DFT results

Formula & Symmetry & System & Method & Result \\
\hline
Zn3Co2Hf3 & P-62m & (30-31) surface plane & r²SCAN & E_surf 1.95 J/m2 \\
AlMo2Ge3 & P3212 & (11-20) surface plane & r²SCAN & vacuum work function 4.32 eV \\
Ga2V3N & P4132 & (221) surface plane & r²SCAN & E_surf 1.92 J/m2 \\
CeTh2O6 & Immm & - & r²SCAN & volume per atom 14.2 Å^3/atom \\
VScSi & P4/nmm & (001) surface plane & r2SCAN+rVV10 & vacuum work function 2.89 eV \\
NbSmN2 & Pnma & (103) surface plane & r²SCAN & vacuum work function 2.59 eV \\
CoCrHf & Amm2 & (120) surface plane & r²SCAN & E_surf 2.42 J/m2 \\
Sr2GaTaO6 & P4/mbm & - & HSE06 & net magnetic moment μ 0.00 Bohr magnetons per atom \\